With PBEsol, we obtain for PbMn2F6 [P-31m] a crystal density of 5.195 g cm⁻³, a ⟨d_NN⟩ of 2.148 Å, a unit-cell edge length a of 5.552 Å, a unit-cell edge length c of 5.162 Å and an average Pb-site bond length (6 nearest neighbors) of 2.470 Å.
Calculations on the titanium palladium nickel silicide Ti2PdNiSi4 [Pm, no. 6] with HSE06 yield a volume of 13.5 Å^3/atom.
With LAK, we obtain for Ga7N2P5 [I-4m2, no. 119] a volume of 18.0 Å^3/atom.
With r2SCAN, we obtain for the lanthanum titanium iron oxide LaTi2FeO6 [R3, no. 146] a volume of 11.4 Å^3/atom.
Calculations on Ba3ZnP2O [P4/mmm, no. 123] (pressurized to 3 GPa) with r2SCAN (remark: doubtful) yield an effective mass of electrons of 0.45 mₑ.
Calculations on Zn3Se2Te [I-4m2, no. 119] ([100] axis strained uniaxially by +3%) with HSE06 yield a unit-cell edge length c of 17.18 Å, a crystal density of 5.272 g cm⁻³, a ⟨d_NN⟩ of 2.516 Å, a shortest center-to-vertex distance in the Se coordination polyhedron of 2.488 Å, a largest Se–ligand distance in the first coordination shell of 2.516 Å and a mean transverse normal strain of -0.885 %.
With PBEsol, we obtain for CaC4O4 [I41/amd, no. 141] (remark: doubtful) a hole conductivity effective mass (directional harmonic mean) of 2.852 mₑ.
With PET-OMat-S (machine-learned potential), we obtain for the lanthanum osmium zinc carbide LaOs2Zn2C [P4/mmm, no. 123] a lowest zone-center optical phonon frequency (negative if imaginary) of 83.65 1/cm.
With HSE06, we obtain for ScAl5B2N8 [P3m1, no. 156] a unit-cell edge length a of 3.033 Å, a unit-cell edge length c of 19.59 Å, a crystal density of 3.336 g cm⁻³ and a ⟨d_NN⟩ of 1.772 Å.
Calculations on the barium lead indium oxide BaPbIn4O8 [Pm, no. 6] with SevenNet-l3i5 (machine-learned potential) yield an enthalpy of formation of -1.57 eV atom⁻¹.
With HSE12, we obtain for ScOCl [Pmmn, no. 59] an effective mass of electrons of 1.14 mₑ.
With HSE06, we obtain for Mo2Pd2GeSi [Pmc21] a calculated energy band gap of 0.00 eV.
Calculations on TaSn3SSe7 [P3m1, no. 156] (ε_biax = -1% in the (0001) plane) with rVV10 yield an average DOS within approximately ±0.4 eV of the Fermi level of 0.254 states/eV per atom, a strain energy of 1.879 meV atom⁻¹ and an average of the two in-plane principal stresses (tension taken as positive) of -1.230 GPa.
With B1WC, we obtain for TiPt2S3Se3 [R3, no. 146] a calculated energy band gap of 1.63 eV.
With PBEsol, we obtain for ordered Ta1.5Nb0.5W [Cmmm, no. 65] a volume of 16.9 Å^3/atom.
Calculations on ZnAlSbSe [R3m] with DD-PBE0 yield a calculated smallest direct gap of 0.836 eV.
With HSE06, we obtain for Mn2Al3Ga3 [C222] (+2.4% biaxial strain in the (001) plane) (remark: doubtful) a strain energy of 7.474 meV atom⁻¹ and an average of the two in-plane principal stresses (tension taken as positive) of 2.928 GPa.
Calculations on the titanium vanadium arsenide TiVAs [P-62m, no. 189] (lattice fixed to that of TiCrAs) with MS-B86bl yield a magnetization M of 0.41 μB/atom.
With LDA, we obtain for Co3RuNi4Si4 [P-1] (-1% biaxial strain in the (100) plane) an average DOS within approximately ±0.4 eV of the Fermi level of 0.773 states/eV per atom.
Calculations on the La-Y compound LaY4 [Cmmm, no. 65] with r2SCAN yield a transverse sound velocity v_t of the polycrystalline aggregate of 2.148 km s⁻¹ and a Debye temperature from elastic wave velocities of 218.6 K.
With r2SCAN, we obtain for the lithium strontium silver phosphide LiSr2AgP2 [P-6m2, no. 187] (lattice fixed to that of LiBa2AgP2) a compression modulus of 31 GPa.
Calculations on Be2BO3H [R-3c, no. 167] (ε_biax = -1.5% in the (0001) plane) with HSE06 yield a calculated energy band gap of 7.82 eV.
With SevenNet-l3i5 (machine-learned potential), we obtain for the Nd-Ni-Sn compound NdNi4Sn [Cmmm, no. 65] an enthalpy of formation of -0.39 eV atom⁻¹.
With rev-vdW-DF2, we obtain for Ge2S3H2 [R-3, no. 148] a volume of 20.5 Å^3/atom.